According to r2SCAN+rVV10 with HSE06 band edges, the Pa(110) (I4/mmm)/BaCu2O2(100) (I41/amd) interface (remark: this method failed a lab check: a barrier's change between two metals on one substrate) has an E_c − E_F at the interface of 0.32 eV and an E_F − E_v at the interface of 2.27 eV. At the r2SCAN+rVV10 with HSE06 band edges level, the V3S(110) (I-42m)/AgInS2(110) (I-42d) interface (remark: this method failed a lab check: a barrier's change between two metals on one substrate) shows an E_c − E_F at the interface of 0.10 eV and an E_F − E_v at the interface of 1.36 eV. At the r2SCAN+rVV10 level, BiF3(010) (Pnma) with a HoTl(110) (Pm-3m) overlayer (remark: this method failed a lab check: work of separation) shows an ideal work of separation (W_sep) of 2.17 J/m². According to r2SCAN+rVV10 with HSE06 band edges, the Zr3O(10-11) (R-3c)/Cu3TaS4(100) (P-43m) interface (remark: this method failed a lab check: a barrier's change between two metals on one substrate) has an E_c − E_F at the interface of 1.00 eV and an E_F − E_v at the interface of 1.84 eV. At the r2SCAN+rVV10 with HSE06 band edges level, the Ta(111) (Im-3m)/CaMg2N2(0001) (P-3m1) interface (remark: this method failed a lab check: a barrier's change between two metals on one substrate) shows an E_c − E_F at the interface of 1.03 eV and an E_F − E_v at the interface of 2.28 eV. According to r2SCAN+rVV10 with dielectric-dependent hybrid r2SCAN band edges, InGaP2(100) (P-4m2) [zincblende (110)]/InGaAs2(112) (P-4m2) [zincblende (110)], lattice match 3 (remark: not checked against measurements) has a valence-band edge of InGaP2 above that of InGaAs2 of -0.50 eV and a conduction-band edge of InGaP2 above that of InGaAs2 of 0.81 eV. According to r2SCAN+rVV10 with dielectric-dependent hybrid r2SCAN band edges, InGaAs2(100) (P-4m2) [zincblende (110)]/CuI(110) (F-43m) (remark: not checked against measurements) has a valence-band edge of InGaAs2 above that of CuI of 0.47 eV and a conduction-band edge of InGaAs2 above that of CuI of -1.87 eV. At the r2SCAN+rVV10 level, Fd-3m Ge(110) on Pnma GdScO3(001) shows an ideal work of separation (W_sep) of 1.54 J/m² and a shortest nearest-neighbour distance across the interface of 1.93 Å. According to DFT-HSE06, interstitial H at the Ge/Si(111) interface (areal density 1.95 × 10¹⁴ cm⁻²) has a segregation energy from bulk Si of -0.04 eV, a segregation energy from bulk Ge of -0.04 eV and a partitioning energy (bulk Ge minus bulk Si) of 0.00 eV. According to r2SCAN+rVV10, Tl(0001) on YB6(111) (calcium hexaboride structure) has a separation work of 0.80 J/m², a work of adhesion (capped at twice the metal surface energy) of 0.80 J/m², a contact angle of 45 degrees and a vertical distance across the interface of 2.50 Å. According to r2SCAN+rVV10 with HSE06 band edges, the NiSb(10-10) (P63/mmc)/NaMgAs(001) (P4/nmm) interface (remark: this method failed a lab check: a barrier's change between two metals on one substrate) has an E_c − E_F at the interface of 1.24 eV and an E_F − E_v at the interface of 0.52 eV. At the r2SCAN+rVV10 level, Mo(110) on LaOBr(001) (matlockite structure) (remark: this method failed a lab check: a work of adhesion's change between two substrates) shows a separation work of 0.62 J/m², a work of adhesion (capped at twice the metal surface energy) of 0.62 J/m² and a contact angle of 145 degrees.